crystal & case & theory & remark & result \\
\hline
(0001) face of beta-Si$_3$N$_4$ carrying 6.0 NH$_2$ sites and 6.0 NH sites per nm² & band of the antisymmetric N-H stretch of weakly hydrogen-bonded NH2 bonded to Si (one mode per cell) at the reacting site after the step N-H* + Hf(NMe2)4 → N-Hf(NMe2)3* + HNMe2, 1.5 nm² cell & GGA-PBEsol & the product may have lower forms & avg. bond length (stretching bonds) 1.022 angstrom \\
(101) surface of α-cristobalite SiO$_2$ with 4.9 Q³ silanols/nm² & band of the Se-H stretch of SeH bonded to Hf (one mode per cell) at the reacting site after the step O-HfCl3* + H2Se → O-HfCl2(SeH)* + HCl (earlier: HfCl4 binds at O-H and loses Cl as HCl), 1.6 nm² cell & GGA-PBEsol & the product may have lower forms & avg. bond length (stretching bonds) 1.484 angstrom \\
bare Ru(0001) & band of the symmetric Ru-C stretch of CH bonded to two C and Ru (one mode per cell) at the reacting site after the step RuCp2 → C10H9Ru* + H* (RuCp2 dissociates at a C-H bond of a ring), 1.0 nm² cell & r²SCAN+rVV10 & the product may have lower forms & avg. bond length (stretching bonds) 2.188 angstrom; axial component of the bond's Cartesian interatomic force constant 5.9 eV/Å²; relative contribution of the named vibration to the band 59 % \\
hydroxylated (-111) surface of monoclinic HfO$_2$ with 2.3 terminal OH/nm² and 2.3 bridging OH/nm² & band of the antisymmetric Hf-O stretch of O bonded to three Hf and Si (one mode per cell) at the reacting site after the step O-H* + SiH3(NSi2H6) → O-SiH3* + disilazane, 1.3 nm² cell & rev-vdW-DF2 & the product may have lower forms & avg. bond length (stretching bonds) 2.202 angstrom \\